Relaxed structures from a DFT study of Ga on Al's site near the interface of Al2O3 on Al0.25Ga0.75N(0001)

They can include metastable forms and reference structures, such as a clean host or a free molecule. Learned potentials proposed many of the starting structures, and made any amorphous part.

A periodic cell (Al141Ga113H8N150O158, charge -1, net moment 1 μB), relaxed in HSE06:
570
Lattice="11.037 11.47 0 -11.92 11.47 0 -0.3357 -0.4538 23.5157" pbc="T T T"
N -8.43 12.35 0.019
N 2.532 3.991 0.12
N -0.521 4.797 0.1
N -3.627 5.504 0.076
N 0.813 10.108 0.101
N 3.069 12.379 0.053
N -6.34 14.639 0.055
N 5.152 14.664 0.081
N 2.088 15.491 0.146
N -0.966 16.268 0.126
N -4.073 16.958 0.087
N 0.356 21.561 0.065
N 0.357 1.681 0.204
N 4.715 6.277 0.226
N -4.55 8.598 0.188
N 6.931 8.587 0.205
N -0.074 13.163 0.219
N -3.188 13.866 0.164
N 8.287 13.873 0.161
N 4.273 17.771 0.22
N 1.741 7.082 0.287
N -1.422 7.85 0.315
N -7.531 9.331 0.258
N 3.957 9.328 0.261
N -2.349 10.924 0.328
N 9.112 10.92 0.33
N -5.38 11.631 0.323
N 6.097 11.638 0.332
N 1.294 18.559 0.294
N -1.876 19.312 0.339
Ga -0.998 3.013 0.745
Al -6.747 12.922 0.731
Al 4.745 12.943 0.748
Ga -9.738 13.645 0.725
Ga 1.753 13.662 0.737
Ga -4.569 15.182 0.694
Ga 6.918 15.198 0.697
Ga 1.225 5.255 0.794
Ga -1.895 6.006 0.795
Ga -4.933 6.769 0.782
Al 3.494 7.575 0.849
Ga -8.916 10.622 0.76
Ga 2.588 10.635 0.764
Ga -0.51 11.351 0.822
Ga -1.436 14.478 0.758
Ga -7.601 15.925 0.773
Ga 3.886 15.942 0.78
Ga 0.778 16.734 0.821
Ga -2.348 17.469 0.817
Ga -5.379 18.23 0.79
Ga -0.969 22.81 0.805
Ga 0.368 8.361 0.853
Ga -2.799 9.094 0.89
Ga 8.669 9.093 0.907
Al -5.811 9.835 0.861
Al 5.67 9.835 0.861
Al -3.63 12.184 0.88
Al 7.845 12.192 0.884
Al 3.045 19.049 0.857
Ga -0.087 19.826 0.86
N -0.963 2.973 2.704
N 4.312 4.486 2.734
N -4.957 6.802 2.739
N 6.521 6.797 2.747
N 3.399 7.561 2.739
N -5.822 9.892 2.748
N -8.933 10.669 2.724
N 2.557 10.674 2.731
N -6.754 12.861 2.677
N 4.735 12.87 2.692
N -9.77 13.638 2.703
N 1.712 13.648 2.716
N -1.407 14.444 2.713
N -4.526 15.194 2.696
N 6.961 15.202 2.7
N 3.873 15.968 2.742
N 2.953 19.035 2.744
N 1.239 5.302 2.753
N -1.864 6.018 2.757
N 0.394 8.31 2.797
N -2.753 9.092 2.811
N 8.725 9.092 2.825
N 5.662 9.893 2.753
N -0.531 11.378 2.764
N 10.945 11.372 2.752
N -3.681 12.152 2.76
N 7.801 12.156 2.765
N 0.793 16.779 2.773
N -2.312 17.485 2.774
N -0.052 19.781 2.802
Ga 2.545 3.975 3.342
Ga -7.614 9.37 3.349
Ga 3.87 9.368 3.345
Al -5.421 11.653 3.336
Al 6.063 11.655 3.342
Al -8.482 12.401 3.337
Al 3.004 12.406 3.34
Ga -6.286 14.661 3.322
Ga 5.2 14.671 3.324
Ga 0.361 1.699 3.352
Ga -0.529 4.75 3.373
Ga -3.643 5.508 3.354
Ga 4.75 6.281 3.351
Al 1.682 7.044 3.369
Ga -1.409 7.808 3.375
Ga -4.526 8.581 3.4
Ga 6.951 8.579 3.407
Ga 0.813 10.12 3.393
Ga -2.316 10.891 3.389
Ga 9.161 10.892 3.395
Ga -0.076 13.175 3.358
Ga -3.187 13.946 3.352
Ga 8.295 13.949 3.354
Ga 2.107 15.453 3.351
Ga -0.974 16.22 3.387
Ga -4.092 16.972 3.361
Ga 4.311 17.759 3.356
Al 1.237 18.52 3.382
Ga -1.855 19.278 3.388
Ga 0.363 21.589 3.4
N 6.08 11.65 5.244
N -5.404 11.65 5.238
N 0.309 1.722 5.313
N -2.696 2.477 5.316
N 2.54 3.974 5.297
N -0.553 4.706 5.335
N -3.669 5.547 5.31
N -6.687 6.319 5.314
N 4.792 6.312 5.311
N 1.664 7.033 5.269
N -1.447 7.838 5.327
N -7.644 9.39 5.301
N 3.84 9.387 5.298
N -10.657 10.129 5.347
N 0.824 10.129 5.34
N -2.311 10.841 5.342
N 9.17 10.84 5.35
N -8.52 12.368 5.256
N 2.963 12.371 5.258
N -0.132 13.197 5.316
N -3.142 13.948 5.313
N -6.28 14.683 5.282
N 5.203 14.688 5.284
N 2.1 15.452 5.304
N -0.996 16.18 5.347
N -4.112 17.014 5.317
N 1.22 18.509 5.281
N -1.888 19.309 5.34
N -4.495 8.564 5.351
N 6.986 8.562 5.36
Ga 2.092 2.193 5.945
Al -0.976 2.96 5.945
Ga -4.064 3.736 5.915
Ga 4.315 4.506 5.889
Ga 1.22 5.252 5.944
Ga -1.875 6.025 5.914
Al -4.95 6.808 5.906
Al 6.526 6.806 5.91
Ga -8.052 7.585 5.916
Ga 3.428 7.582 5.908
Ga 0.346 8.327 5.923
Al -2.749 9.086 5.919
Al 8.731 9.087 5.933
Ga -5.85 9.87 5.909
Ga 5.631 9.87 5.912
Al -8.932 10.634 5.925
Al 2.551 10.633 5.917
Ga -3.64 12.153 5.917
Ga 7.843 12.152 5.926
Ga -6.749 12.9 5.9
Ga 4.735 12.902 5.899
Ga 1.654 13.666 5.941
Al -1.421 14.431 5.944
Ga -4.51 15.204 5.917
Ga 3.877 15.98 5.891
Ga -2.32 17.498 5.924
Ga -0.098 19.8 5.94
Ga -0.093 -0.079 5.964
Ga -0.534 11.391 5.951
Ga 0.778 16.726 5.952
N 4.264 4.497 7.832
N -4.949 6.808 7.794
N 6.528 6.81 7.799
N -2.736 9.1 7.812
N 8.748 9.101 7.83
N -8.917 10.61 7.827
N 2.566 10.609 7.816
N 3.826 15.968 7.832
N -0.061 -0.049 7.923
N 2.053 2.228 7.924
N -0.982 2.907 7.858
N -4.043 3.702 7.868
N 1.247 5.224 7.918
N -1.864 6.008 7.854
N -8.05 7.625 7.87
N 3.431 7.623 7.86
N 0.344 8.313 7.87
N -5.9 9.88 7.857
N 5.583 9.879 7.86
N -0.506 11.424 7.907
N -3.646 12.182 7.874
N 7.84 12.178 7.886
N -6.767 12.919 7.853
N 4.718 12.918 7.85
N 1.614 13.702 7.917
N -1.43 14.381 7.853
N -4.49 15.174 7.871
N 0.805 16.699 7.929
N -2.308 17.485 7.866
N -0.098 19.788 7.889
Ga -6.723 6.3 8.412
Ga 4.752 6.299 8.414
Ga -4.525 8.62 8.431
Ga 6.955 8.621 8.44
Ga -6.301 14.709 8.441
Ga 5.184 14.708 8.436
Al 0.326 1.691 8.545
Al -2.732 2.452 8.458
Al 2.566 3.971 8.48
Ga -0.573 4.721 8.505
Ga -3.64 5.525 8.464
Ga 1.677 7.051 8.491
Ga -1.43 7.794 8.482
Al -7.627 9.381 8.467
Al 3.854 9.378 8.46
Ga -10.674 10.097 8.539
Ga 0.804 10.095 8.511
Ga -2.295 10.888 8.477
Ga 9.191 10.888 8.502
Ga -5.426 11.665 8.499
Ga 6.056 11.663 8.502
Ga -8.53 12.394 8.511
Ga 2.951 12.395 8.499
Al -0.116 13.167 8.526
Al -3.178 13.923 8.455
Al 2.128 15.443 8.476
Ga -1.018 16.192 8.504
Ga -4.085 16.996 8.468
Ga 1.234 18.526 8.508
Ga -1.867 19.266 8.507
N -2.705 2.474 10.34
N -6.715 6.279 10.331
N 4.762 6.279 10.335
N -3.152 13.946 10.337
N 2.644 3.98 10.391
N -3.672 5.538 10.411
N -1.435 7.761 10.42
N -4.554 8.7 10.364
N 6.93 8.703 10.375
N -7.632 9.416 10.364
N 3.848 9.411 10.355
N -2.285 10.886 10.415
N 9.21 10.884 10.449
N -6.327 14.745 10.379
N 5.159 14.741 10.371
N 2.207 15.452 10.387
N -4.117 17.011 10.416
N 0.297 1.682 10.496
N -0.604 4.702 10.478
N 1.692 7.025 10.456
N -10.634 10.044 10.504
N 0.84 10.044 10.468
N -5.469 11.68 10.461
N 6.015 11.676 10.465
N -8.56 12.363 10.482
N 2.921 12.365 10.465
N -0.145 13.166 10.469
N -1.052 16.174 10.475
N 1.247 18.5 10.482
N -1.865 19.233 10.454
Ga -4.078 3.719 10.916
Ga 1.231 5.205 10.898
Ga -4.524 15.19 10.916
Ga 0.788 16.67 10.889
Al -1.026 2.936 11.044
Al 4.371 4.566 10.995
Ga -4.98 6.867 10.956
Ga 6.494 6.87 10.96
Ga -7.987 7.599 10.969
Ga 3.484 7.597 10.968
Ga -2.743 9.108 10.976
Ga 8.739 9.108 11.003
Al -5.893 9.911 10.986
Al 5.58 9.91 10.996
Ga -3.645 12.16 11.046
Ga -6.805 12.987 11.029
Ga 4.676 12.984 11.022
Al -1.47 14.407 11.035
Al 3.939 16.032 10.983
Ga 2.077 2.232 11.071
Ga 0.327 8.249 11.097
Al -8.932 10.602 11.112
Al 2.541 10.6 11.08
Ga -0.52 11.301 11.124
Ga 7.836 12.163 11.055
Ga 1.636 13.7 11.055
Ga -0.108 19.725 11.149
Ga -1.944 6.018 11.17
Ga -11.986 11.285 11.188
Ga -2.39 17.485 11.173
H -3.601 12.19 12.586
H 7.884 12.195 12.594
O 1.18 4.994 12.732
O -4.884 7.347 12.719
O 6.586 7.358 12.721
O -6.158 9.912 12.726
O 5.294 9.908 12.733
O -4.598 14.84 12.747
O 6.888 14.828 12.746
O 4.295 16.232 12.747
O 0.71 16.453 12.718
O -7.602 7.482 12.77
O 3.847 7.47 12.774
O -2.43 8.945 12.793
O -7.193 13.492 12.849
O 4.293 13.493 12.836
O -7.213 16.233 12.765
O -2.858 20.422 12.824
O -1.078 2.979 12.867
O -8.899 10.783 12.908
O -0.308 10.79 12.91
O 2.566 10.786 12.868
O -1.524 14.446 12.861
O 1.867 2.426 12.993
O -2.483 6.096 12.998
O 0.175 7.814 12.952
O 1.428 13.89 12.979
O -2.93 17.583 13.006
O -0.212 19.333 13.047
O -0.693 22.185 12.992
Al -3.323 7.633 13.556
Al 5.248 14.847 13.627
Al -6.243 14.856 13.631
Al -3.778 19.117 13.56
Al 0.503 3.573 13.673
Al -6.155 8.297 13.695
Al 5.296 8.294 13.696
Al -3.175 14.316 13.746
Al 0.061 15.025 13.664
Al -2.732 2.835 13.75
Al 3.951 6.043 13.821
Al 0.825 6.387 13.78
Al -7.325 10.738 13.837
Al 3.555 17.511 13.792
Al 0.391 17.832 13.786
Al -0.92 9.19 13.879
Al 4.12 10.742 13.852
Al -8.606 13.625 13.989
Al 2.881 13.623 13.972
Al -1.358 20.648 13.955
Al 1.1 11.139 14.09
Al -10.353 11.139 14.195
O -0.358 5.357 14.604
O -3.224 12.749 14.622
O 8.241 12.736 14.628
O -0.812 16.807 14.59
O 1.969 17.636 14.641
O 2.374 6.213 14.699
O -4.516 8.56 14.746
Al -2.149 5.701 14.798
O 6.958 8.56 14.755
O 0.676 9.537 14.823
O -6.374 11.868 14.818
O 5.107 11.857 14.818
O 3.708 14.992 14.835
Al -2.593 17.172 14.792
O -6.38 6.785 14.913
O 5.1 6.775 14.901
O -7.24 9.308 14.865
O 4.211 9.294 14.868
O 2.68 12.127 14.946
O -7.781 14.99 14.855
O -2.452 3.945 15.044
O -1.908 7.592 14.97
O -8.819 12.145 14.993
O -2.902 15.423 15.045
O -2.32 19.061 14.985
O 0.428 0.776 15.078
O -2.012 10.194 15.07
O 9.458 10.18 15.121
O 0.017 12.232 15.065
O -5.227 14.372 15.075
O 6.253 14.373 15.081
O 0.29 21.102 15.126
Al -1.743 11.906 15.248
Al 9.711 11.899 15.269
O 0.82 3.328 15.402
Al -4.867 12.544 15.431
O 0.397 14.797 15.395
O -3.972 5.84 15.508
Al 6.597 12.542 15.456
O -4.403 17.316 15.533
Al -3.454 9.526 15.829
Al 7.984 9.543 15.856
Al -4.963 7.236 16.003
Al 6.499 7.233 16.001
Al -3.974 4.135 16.175
Al -4.421 15.599 16.179
Al -0.135 4.711 16.336
Al -0.558 16.199 16.323
O -4.193 10.997 16.401
O 7.248 11.003 16.431
Al -7.396 12.222 16.36
Al 4.061 12.206 16.357
Al 1.922 17.817 16.413
Al 2.298 6.388 16.491
Al 0.526 1.908 16.567
Al -7.451 9.028 16.555
Al 3.999 9.013 16.565
Al 0.128 13.372 16.569
Al -7.587 15.335 16.596
Al 3.913 15.326 16.578
O -8.967 8.1 16.727
Ga 0.97 9.468 16.657
O -1.191 1.256 16.793
O -1.752 5.675 16.788
O 2.494 8.121 16.844
O -1.593 12.742 16.774
O -2.172 17.156 16.821
O 0.303 17.604 16.848
Al 0.533 20.566 16.779
Al -1.821 7.465 16.914
Al -2.281 18.937 16.905
O 0.716 6.058 16.979
O -3.497 8.156 16.97
O -5.753 12.794 17.035
O 5.688 12.803 17.038
O -3.935 19.631 16.976
O -8.099 13.727 17.147
O 3.359 13.736 17.12
O 5.31 7.93 17.22
O -6.168 7.95 17.219
O -5.989 15.859 17.228
O 5.49 15.889 17.22
O 3.266 5.124 17.298
O -0.718 8.822 17.286
O 3.925 10.649 17.289
O -7.518 10.658 17.302
O 2.839 16.589 17.28
O -1.126 20.239 17.314
O -0.647 14.878 17.55
O -0.227 3.376 17.556
O -2.996 3.692 17.666
O -3.424 15.161 17.661
Al -4.736 11.745 17.923
Al -2.294 13.848 17.946
Al -1.9 2.356 17.963
Al 6.644 11.727 17.965
O -10.435 12.776 18.004
O 1.069 12.848 18.062
O -9.925 9.798 18.361
Al -2.393 5.235 18.554
O -3.409 12.558 18.644
Al -2.831 16.702 18.56
O 8.001 12.547 18.655
O -1.754 7.058 18.833
Al -8.628 13.692 18.836
Al 2.829 13.751 18.81
Al 5.119 7.524 18.944
Al -6.405 7.601 18.943
O 1.966 9.962 18.915
O -2.195 18.58 18.871
Al -1.149 9.24 18.961
Al -6.01 15.973 19.049
Al 5.448 16.033 19.036
Al -1.68 20.655 18.995
O -5.557 10.699 19.088
O 5.8 10.667 19.095
Al -10.427 11.371 19.104
O 2.119 3.563 19.226
O -2.755 10.024 19.233
Al 3.82 10.478 19.208
Al -7.383 10.569 19.216
O -0.575 10.934 19.204
Al 1.12 11.47 19.234
O 1.67 15.103 19.223
O -1.105 22.37 19.199
Al 0.274 3.325 19.331
Al 2.945 5.199 19.252
O -6.825 5.94 19.298
O 4.689 5.86 19.31
O -7.738 8.739 19.265
O 8.64 10.003 19.256
Al -0.148 14.83 19.331
Al 2.494 16.714 19.251
O 1.24 18.047 19.347
O 1.709 6.514 19.413
O 3.812 8.574 19.399
O -0.953 2.037 19.487
O -0.837 4.806 19.509
O -8.525 11.98 19.472
O -1.361 13.538 19.483
O -7.102 14.619 19.544
O 4.337 14.709 19.531
O -1.268 16.31 19.498
Al 1.497 19.845 19.528
O -3.954 5.116 19.576
Al -0.163 6.553 19.645
Al 1.989 8.313 19.608
Al 9.362 11.834 19.568
Al -2.044 11.86 19.567
O 2.972 12.139 19.581
O -4.379 16.56 19.583
Al -4.339 9.606 19.726
Al 7.033 9.615 19.744
Al -0.626 18.042 19.7
O -4.98 8.026 19.811
O 6.528 7.979 19.827
O 0.141 8.396 19.879
O -0.333 19.897 19.97
O -10.344 11.117 21.018
O 0.548 3.495 21.217
O 3.073 5.003 21.187
O -7.49 10.528 21.196
O 3.898 10.513 21.209
O 1.093 11.242 21.161
O -5.197 13.448 21.246
O 6.263 13.499 21.239
O 0.114 15.001 21.226
O 2.593 16.552 21.189
O -9.432 8.591 21.348
O -2.61 11.996 21.294
O 8.819 11.988 21.3
O -0.654 6.281 21.432
O 2.001 8.542 21.434
O -8.508 13.653 21.433
Al -6.685 14.306 21.433
Al 4.778 14.353 21.425
O 5.346 16.17 21.446
O -2.55 3.767 21.481
Al -3.889 5.048 21.513
O -4.21 9.669 21.498
O 7.193 9.672 21.519
Al -8.741 11.833 21.546
O 2.993 13.741 21.516
O -2.978 15.226 21.491
O -6.114 16.119 21.451
Al -4.326 16.499 21.525
O -1.105 17.751 21.465
O -3.448 6.847 21.606
O -6.649 7.569 21.606
O -1.407 9.201 21.622
Al 2.753 11.897 21.576
O -3.899 18.291 21.628
O -1.917 20.655 21.633
Al 0.02 20.982 21.627
Al 2.242 3.536 21.747
Al -0.883 4.463 21.678
O 4.841 7.524 21.653
Al 0.505 9.573 21.668
Al -1.323 15.929 21.72
Al -4.842 7.994 21.756
Al 6.625 7.972 21.765
Al -3.577 13.497 21.783
Al 7.881 13.512 21.778
Al 1.802 15.061 21.776
Al 4.483 5.786 21.872
Al -7.81 8.923 21.905
Al 3.66 8.894 21.89
Al 4.026 17.298 21.869
Al -1.823 7.457 21.998
Al -2.697 10.391 22.022
Al 8.717 10.381 22.022
Al -2.295 18.918 22.027
H 0.015 1.207 22.7
H -0.397 12.672 22.716
H 1.377 6.671 22.784
H -5.687 11.162 22.814
H 5.782 11.165 22.823
H 0.929 18.124 22.791
